[r2SCAN] Ge5S2SeTe2 [R-3m]: theoretical band gap = 0.22 eV
[HSE06] NbCo4Al [#216]: lowest optical phonon at the zone centre (negative if imaginary) = -35.59 cm⁻¹
[PET-MAD-S 1.6 (machine-learned potential)] SrCdCu2As2 [#164]: elastic constant C11 = 144.8 GPa, elastic constant C12 = 52.00 GPa, elastic constant C13 = 41.98 GPa, elastic constant C33 = 75.54 GPa, elastic constant C44 = 3.44 GPa
[PBEsol] AlB3As4 [#160], +1% [1-100] uniaxial strain: density of states within about 0.2 eV of the Fermi level = 0.074 states/eV per atom, energy relative to the unstrained cell = 0.829 meV/atom, uniaxial stress, positive in tension = 1.819 GPa